crystal & space group & system & functional & remark & result & experiment \\
\hline
Ba3TaNbO7 & I4mm & - & r²SCAN & - & cell volume per atom 15.1 A^3/atom & - \\
tetragonal ZnGa2S4 (zinc gallium sulfide) & No. 111 & - & HSE & - & calculated Eg (direct) 3.24 eV & - \\
tetragonal BaLa2ZnO5 & No. 140 & (112)-oriented surface & the study of adsorption in HSE06 (starting from r²SCAN's structures) & - & energy of adsorption of CO from the Heyd–Scuseria–Ernzerhof (HSE06) functional -0.98 eV & - \\
wurtzite lithium chloride & - & - & HSE06+D3 & - & calculated Eg (direct) 7.56 eV; ρ_calc 1.82 g/cc; decomposition energy ΔEd (compound minus competing phases) 24 meV per atom & LiCl (Fm-3m): density 2.068 g/cm³ (single crystal, 295 K); LiCl (rock salt, Fm-3m): band gap 9.4 eV (mostly low-temperature values) \\
tetragonal MnFeGa2 & No. 139 & (112)-oriented surface, slab: large & r²SCAN & - & Ead of O using r²SCAN -0.28 eV & - \\
tetragonal Cu2BeGeS4 & No. 82 & - & r²SCAN & - & ρ_calc 4.08 g/cc; decomposition energy ΔEd (compound minus competing phases) -1 meV per atom; E_coh 4.03 eV atom⁻¹ & - \\
cubic CuBC4N4 (copper(I) tetracyanoborate) & No. 215 & - & r²SCAN+rVV10 & - & ρ_calc 1.91 g/cc; decomposition energy ΔEd (compound minus competing phases) 516 meV per atom; E_coh 5.82 eV atom⁻¹ & density 1.849 g/cm³ (from X-ray cell) \\
tetragonal Ag2HgSnTe4 & No. 121 & - & r²SCAN+rVV10 & - & rigidity modulus 13 GPa; E-modulus 34 GPa & - \\
tetragonal Al2SnTe & No. 122 & - & HSE06+D3 & - & calculated band-gap energy 1.60 eV & - \\
trigonal W2Al & No. 164 & (01-11)-oriented surface & RPBE & on (01−11), next to Al and W & RPBE dissociative adsorption energy of N2 (adjacent fragments) -2.04 eV & - \\
monoclinic CaBi4O9 & No. 13 & - & r²SCAN & - & net magnetic moment μ 0.00 μ_B/atom & - \\
rhombohedral AgZn2Al2 & No. 166 & - & r²SCAN & - & calculated band-gap energy 0.00 eV & - \\
rhombohedral Y3ScO6 & No. 148 & - & HSE06 with spin-orbit coupling where it matters, at 300 K & - & n-type DOS effective mass md* at the HSE06 level 0.52 m0 & - \\
triclinic La17Sc6MoO36 & No. 1 & (01-1)-oriented surface & r²SCAN & may be polar & specific surface energy 1.06 J/m² & - \\
YThZn17 & R3m & - & r²SCAN & - & net magnetic moment μ 0.00 μ_B/atom & - \\
orthorhombic MgHf3N & No. 63 & - & r²SCAN, quasi-harmonic to first order & - & r2SCAN-calculated average linear thermal expansivity at T = 300 K 8.0 10⁻⁶/K; r²SCAN mean coefficient of linear thermal expansion (CLTE) between 300 and 1000 K 8.7 10⁻⁶/K; r2SCAN Grüneisen parameter γ at 300 K 1.34; r2SCAN thermal pressure coefficient at 300 K 2.80 MPa/K & - \\
trigonal Sr2SBr2 & No. 164 & (0001)-oriented surface & r²SCAN+rVV10 & - & specific surface energy 0.09 J/m² & - \\
Mg3Hf5C & P63/mcm & no spin & r²SCAN & - & E_f 0.01 eV atom⁻¹ & - \\
orthorhombic La2NiIr2 & No. 71 & - & r²SCAN & - & rigidity modulus 24 GPa; E-modulus 67 GPa & - \\
hexagonal NiNb3Se6 & No. 182 & - & r²SCAN & - & cell volume per atom 19.9 A^3/atom & - \\
Ti6Rh7Al16 & Fm-3m & - & r²SCAN & - & E_f -0.80 eV atom⁻¹ & - \\
CaFeC & P4/nmm & - & r²SCAN+rVV10 & - & maximum local magnetic moment 1.10 μ_B; Js 0.00 T; absolute value of the spin polarization at EF 0.00 %; magnetic energy difference ΔE = E_other − EFM (lowest-energy other order) -18 meV per magnetic atom & - \\
tetragonal Cu2BeSnSe4 & No. 82 & (211)-oriented surface & r²SCAN+rVV10 & may be polar & specific surface energy 0.65 J/m² & - \\
tetragonal Cs2V5O13 & No. 107 & bands: r2scan & r²SCAN & - & W (frontier d-orbital bandwidth) 0.59 eV; maximum hopping amplitude t_max of the frontier d bands 0.070 eV; energy spread of the frontier d-orbital levels 0.00 eV & - \\
Rb2PtC2 & P-3m1 & - & r²SCAN, without spin-orbit coupling, over all directions & - & me* 0.33 m0 & - \\
monoclinic AgInSeS & No. 9 & (11-1)-oriented surface & r²SCAN+rVV10 & - & specific surface energy 0.50 J/m² & - \\
trigonal GdSiI & No. 164 & - & r²SCAN+rVV10 & - & E_f -1.16 eV atom⁻¹ & - \\
monoclinic CdZn2S3 & No. 9 & V_{Zn} center & r²SCAN, against HSE06's band edges & - & defect donor level below the conduction band edge 2.25 eV; trap depth of the deepest defect level, relative to the nearest band edge 1.21 eV & - \\
orthorhombic Ba2Cd3Bi4 & No. 64 & - & r²SCAN+rVV10 & - & cell volume per atom 31.5 A^3/atom & - \\
cubic ordered Mg0.5Cd0.5Ag & No. 225 & - & r²SCAN & - & K0 81 GPa & - \\
monoclinic CdZn2Se3 & No. 9 & Cu_{Cd} center & the study of a defect (r²SCAN+rVV10, against HSE06's band edges, with one trapped carrier's self-interaction removed) & - & E_form (mid-gap Fermi level, growth conditions favoring the defect) 0.32 eV & - \\
trigonal NbRh3Al2 & No. 164 & (11-20)-oriented surface & the study of adsorption in HSE06+D4 (starting from r²SCAN's structures) & - & ΔE_S* (HSE06+D4) -2.659 eV & - \\